formula & symmetry & theory & remark & highest-frequency Γ mode without LO–TO splitting [cm-1] \\
\hline
AlLuS6Y2 & R3 & r²SCAN+D3(BJ) & without LO-TO splitting & 351 \\